Computed values

MgTaIrZn [No. 216] by r2SCAN (remark: without LO-TO splitting) → ω_max(Γ) 310 cm⁻¹